First-principles data

1. C<sub>20</sub>H<sub>10</sub>N<sub>2</sub> (space group No. 2), at 1.5 GPa: r²SCAN+D3(BJ) effective mass of electrons 2.40 mₑ
2. Al<sub>2</sub>LuO<sub>6</sub>Y (space group No. 164): DFT (r2SCAN) effective mass of electrons 0.40 mₑ
3. C8H18N2O4 (space group C2/m): mTASK (remark: doubtful) effective mass of electrons 3.26 mₑ
4. CdNb2O6 (space group Pbcn): DFT (r2SCAN) (remark: doubtful) effective mass of electrons 4.01 mₑ
5. Pb2Mg2SSe3 (space group P4mm), at 3 GPa: WC (remark: doubtful) effective mass of electrons 0.24 mₑ
6. F<sub>3</sub>O<sub>3</sub>SeTl<sub>3</sub> (space group No. 160): DFT-PBEsol effective mass of electrons 0.42 mₑ
7. Cd<sub>4</sub>Ge<sub>3</sub>N<sub>8</sub>Si (space group No. 81): DFT (r2SCAN) effective mass of electrons 0.18 mₑ
8. C<sub>2</sub>N<sub>2</sub>S<sub>3</sub> (space group No. 62), on the lattice of C2N2Se3: MS-PBEl effective mass of electrons 0.97 mₑ